First-principles data

Within r2SCAN, YCu2P2 in No. 164 is found to have a mean interband ε2 from 800 to 2500 nm of 8.0.
LaPtAg in No. 51 was studied in r2SCAN, where its colour CIELAB (L*) equals 73, its colour CIELAB (a*) equals -1, its colour CIELAB (b*) equals -2 and its colour CIELAB (C*) equals 2.
Within HSE06, BiAuO2 in P21/m is found to have a calculated band gap of 1.85 eV.
Nb6VZn in No. 139 was studied in r2SCAN, where its formation energy equals 0.04 eV/atom.
GeMoO4 in No. 109 was studied in r²SCAN+U, where its field gradient Vzz (Ge) equals 3.37 ×10²¹ V/m², its field gradient's asymmetry (Ge) equals 0.78, its quadrupole coupling size (Ge) equals 16.0 MHz, its highest NQR line (Ge) equals 2.52 MHz, its field gradient Vzz (Mo) equals 17.9 ×10²¹ V/m² and its field gradient's asymmetry (Mo) equals 0.72.
Within r2SCAN, Fe3ZnSb8 in No. 10 is found to have a volume of 21.9 Å³/atom.
Bi14CrO24 in No. 1 was studied in r²SCAN shifted to the HSE06 gap, where its refractive index at long wavelengths equals 2.29, its electronic permittivity equals 5.24, its refractive index at 589 nm equals 2.39, its birefringence at long wavelengths equals 0.021, its birefringence at 589 nm equals 0.032 and its Abbe number equals 16.
Within r2SCAN, NbPd in No. 123 is found to have a bulk modulus of 205 GPa.
TlNiMo2O8 in No. 164 was studied in r²SCAN+U, where its electron density of states mass equals 6.2 m_e, its effective density of conduction states at 300 K equals 3.9e+20 per cm³, its distance to the next conduction band of its spin equals 2.93 eV, its hole mass equals 2.9 m_e, its hole density of states mass equals 2.5 m_e and its effective density of valence states at 300 K equals 1e+20 per cm³.
Sc2ZrZn3 in P-3m1 was studied in r2SCAN, where its mean Bader charge (Sc) equals 1.44 e, its mean Bader charge (Zr) equals 1.07 e and its mean Bader charge (Zn) equals -1.32 e.
C12H9NO4S2 in No. 2 was studied in r²SCAN+rVV10, where its nearest neighbours (H–N) equals 1.02 Å, its nearest neighbours (C–H) equals 1.08 Å, its nearest neighbours (C–C) equals 1.38 Å and its nearest neighbours (O–S) equals 1.43 Å.
Cr2Pt9Ga in No. 123 was studied in r2SCAN, where its log moment slope with log volume equals 0.92 and its hydrostatic bulk modulus equals 239 GPa.
MnIBr2 in No. 8 was studied in r²SCAN+U+rVV10, where its electrons per atom (filled shells, Mn 3d) equals 5.2, its band centre from the Fermi level (filled shells, Mn 3d) equals -3.92 eV, its electrons per atom (filled shells, I 5p) equals 5.2, its band centre from the Fermi level (filled shells, I 5p) equals -2.00 eV, its electrons per atom (filled shells, Br 4p) equals 5.5 and its band centre from the Fermi level (filled shells, Br 4p) equals -2.18 eV.
Within r2SCAN, MgNbNi2Sn2 in R3m is found to have an absorption of a small sphere in water (400 to 700 nm) of 11 μm²/μm³ and an absorption of a small sphere in water (700 to 1350 nm) of 3.5 μm²/μm³.
ScMgZr2 in No. 123 was studied in r2SCAN, where its mean Bader charge (Sc) equals 1.08 e, its mean Bader charge (Mg) equals 1.16 e and its mean Bader charge (Zr) equals -1.11 e.
Within r²SCAN+U, RbLi2CeI6 in No. 146 is found to have a magnetisation of 0.029 T.